Calculated properties

When Si–O bond cleavage in Si(OSiH₃)₂(OH)-OH (a cluster model of SiO₂) by H₂F₃⁻ in aqueous solution (3 added explicit waters, c(etchant) = 1 mol/L, along the associative path) is calculated with ωB97M-V/SMD//B3LYP-D4 (remark: this method missed its lab check), the gas-phase electronic part of the Gibbs energy barrier at 25 °C is -89.8 kJ/mol, the continuum solvation part of the Gibbs energy barrier at 25 °C is 62.7 kJ/mol, the zero-point part of the Gibbs energy barrier at 25 °C is 13.6 kJ/mol, the thermal enthalpy part of the Gibbs energy barrier at 25 °C is -1.5 kJ/mol and the entropic (-TΔS) part of the Gibbs energy barrier at 25 °C is 61.3 kJ/mol.

We ran PBEsol on HSE06 geometries on a defect pair of Mg incorporated on the Si sublattice and P incorporated on the C sublattice (MgSi–PC) in 4H-silicon carbide (4H polytype, charge +2, spin 3/2, on the quasi-cubic site of C and the quasi-cubic site of Si, about C3v symmetry, nucleus: Si with 4 C at 1.85 to 1.88 Å, 1.85 Å from the atom with the most spin, mean of 6 alike) and found that its net spin on the atom (in its Voronoi cell) is 0.007 electrons.

When the etch step (*O)Si(OH)3 + H2O(g) → *OH + Si(OH)4(g) (H2O breaking the last Si-O back bond, with a neighbouring group of the surface as the proton's relay; once the site has reacted with 2 H2O) on α-quartz SiO₂ (101̄0) slab, vicinal silanol coverage 7.6 nm⁻² (in-plane cell area of 1.31 nm²) is calculated with RPBE//r2SCAN+rVV10 (remark: not checked against measurements), the adsorption energy before reaction (negative if bound) is -0.36 eV, the reaction energy (from the separated reactants to the separated products) is -0.03 eV, the reaction energy (from the separated reactants to the separated products, at the best site found) is -0.10 eV, the reaction energy (from the separated reactants to the adsorbed products, before desorption) is -0.16 eV and the desorption energy of the gaseous product is 0.13 eV.

We ran hybrid DFT (HSE06) on a defect pair of a Pt substitutional and a Sb substitutional (PtSi–SbSi) in silicon-I (total magnetic moment 0 μB for q = +1 and 1 μB for q = 0) (remark: such values missed their lab check) and found that its emission width at 0 K (electron capture at charge +1) is 0.11 eV and its emission width at 0 K (hole capture at charge 0) is 0.11 eV.

We ran r2SCAN molecular dynamics on the recoil ejection of SiH from the surface of Si₀.₅Ge₀.₅(100)-2×1:H (one per dimer atom) + O (1.6 per nm²) (single trajectory, 11.69 eV kick to the whole SiH group along the outward normal (2 Si-Ge and 1 Si-O surface bonds, Si 1.36 Å below the topmost atom), 1.22 nm² surface cell at 0 K) and found that its kinetic energy of the SiH along the normal (at 73.93 fs) is 0.99 eV and its kinetic energy of the SiH along the normal (at 94.84 fs) is 0.83 eV.

We ran ωB97X-D3(BJ) on gaseous B(CH3)2(NHNH2) and found that its dipole moment is 0.62 D.

We ran optB88-vdW on rev-vdW-DF2 geometries on an ordered monolayer of the phosphonic acid C4H11O3P (R-PO(OH)2 → RPO3H* + ½ H2, R = butyl) on clean Cu(110) (remark: this kind of calculation missed its lab check) and found that its packing density with the lowest energy per molecule (out of 3.19, 3.72 and 4.46) is 4.46 molecules/nm².

We ran r2SCAN on r2SCAN+rVV10 geometries on a Zr atom (in C6H18N3Zr; bonded to 3 N, and to 3 O of the surface) of the adsorbed product of the step Zr(NMe2)4 → Zr(NMe2)3* + NMe2* on bare monoclinic HfO2(-111) (coverage 0.76 per nm²) (remark: the product may have lower forms) and found that its Bader charge of Zr (ground state) is 2.46 e, its Bader charge of Zr (with the core hole, counting its charge) is 2.41 e and its adsorbate's gain of Bader electrons with the core hole (which overstates the charge transfer) is 0.42.